TASK predicts that O vacancy with added N near the amorphous Al₂O₃/amorphous InGaZnO₄ interface (a-Al₂O₃ side of interface 1, d = 1.2 Å) (remark: one site in one model; a metastable level in HSE06; the glass itself may hold the carrier; includes a wider rearrangement of the stack; the same calculation in HSE06 missed its lab check) has an ε(+3/+2) − E_VBM, a-InGaZnO₄ of 0.51 eV and an ε(+2/+1) − E_VBM, a-InGaZnO₄ of 2.23 eV. HISS gives O interstitial near the amorphous HfO₂/amorphous InGaZnO₄ interface (on the a-InGaZnO₄ side, 1.4 Å from interface 1, bonds: 1 O at charge +2, 1 Ga and 3 Zn at charge -2) (remark: one site in one model; includes a wider rearrangement of the stack; the defect moves or rebonds away from this site; not converged with the cell's size; the same calculation in HSE06 missed its lab check) an ε(+2/0) − E_VBM, a-InGaZnO₄ of 1.90 eV. HSE06 predicts that interstitial H near the interface of amorphous SiO₂ on amorphous InGaZnO₄ (model 2) (on the a-InGaZnO₄ side, 0.2 Å from interface 1, bonds: 1 O at charge +1, 1 In and 1 Zn at charge -1) (remark: one site in one model; one charge is only metastable; the glass itself may hold the carrier; includes a wider rearrangement of the stack; this method missed its lab check) has an ε(+1/-1) − E_VBM, a-InGaZnO₄ of 3.30 eV, an EC − Et (+1/-1, a-InGaZnO₄) of -0.67 eV, an ε(+1/-1) − E_VBM, a-SiO₂ of 4.77 eV and an EC − Et (+1/-1, a-SiO₂) of 2.70 eV.